DFT results

Compound & Space group & Functional & Volume [Å3/atom] \\
\hline
GeMgN$_{4}$Sc$_{2}$ & I$\bar{4}$2m, No. 121 & LDA & 13 \\